Calculated properties

Fe3(BO3)F3 (P63/m) by r²SCAN+U shifted to the HSE06 gap -> refractive index n (λ → ∞) 1.68, optical permittivity ε_opt 2.81, index of refraction n for 589 nm light 1.70, long-wavelength refractive-index anisotropy 0.040, birefringence at 589 nm 0.043, νd 45
Ba2PdIrO6 (C2/m) by r²SCAN shifted to the HSE06 gap -> refractive index n (λ → ∞) 2.40, optical permittivity ε_opt 5.76, index of refraction n for 589 nm light 2.66, long-wavelength refractive-index anisotropy 0.584, birefringence at 589 nm 0.987, absorption threshold for vertical transitions at α = 1 μm⁻¹ 1.78 eV
Ba2BiSbO6 (Fm-3m) by r²SCAN shifted to the HSE06 gap -> refractive index n (λ → ∞) 2.15, optical permittivity ε_opt 4.61, index of refraction n for 589 nm light 2.23, νd 19, absorption threshold for vertical transitions at α = 1 μm⁻¹ 4.02 eV, theoretical optical absorption onset relative to Eg 1.30 eV
K3Na3CdCl8 (R-3m) by r²SCAN+rVV10 shifted to the HSE06 gap -> refractive index n (λ → ∞) 1.60, optical permittivity ε_opt 2.55, index of refraction n for 589 nm light 1.62, long-wavelength refractive-index anisotropy 0.002, birefringence at 589 nm 0.002, νd 46
Rb3Os2Br9 (P63/mmc) by r²SCAN+rVV10 shifted to the HSE06 gap -> refractive index n (λ → ∞) 2.08, optical permittivity ε_opt 4.33, index of refraction n for 589 nm light 1.94, long-wavelength refractive-index anisotropy 0.180, birefringence at 589 nm 0.134, absorption threshold for vertical transitions at α = 1 μm⁻¹ 1.77 eV
Ba4SiP4 (P-43n) by r²SCAN+rVV10 shifted to the HSE06 gap -> refractive index n (λ → ∞) 2.80, optical permittivity ε_opt 7.87, index of refraction n for 589 nm light 3.58, absorption threshold for vertical transitions at α = 1 μm⁻¹ 1.79 eV, theoretical optical absorption onset relative to Eg 0.04 eV, absorption threshold for vertical transitions at α = 10 μm⁻¹ 2.08 eV
tetragonal tungsten bronze NaBa2Nb5O15 (P4bm) by r²SCAN shifted to the HSE06 gap -> refractive index n (λ → ∞) 2.15, optical permittivity ε_opt 4.63, index of refraction n for 589 nm light 2.22, long-wavelength refractive-index anisotropy 0.031, birefringence at 589 nm 0.045, νd 23 [measured: NaBa2Nb5O15 (Cmm2): size of the birefringence 0.1 (approximate, negative biaxial); NaBa2Nb5O15 (phase not stated): refractive index 2.22 (single crystal, at 633 nm)]
CsZnF3 (P63/mmc) by r²SCAN shifted to the HSE06 gap -> refractive index n (λ → ∞) 1.49, optical permittivity ε_opt 2.23, index of refraction n for 589 nm light 1.50, long-wavelength refractive-index anisotropy 0.014, birefringence at 589 nm 0.015, νd 88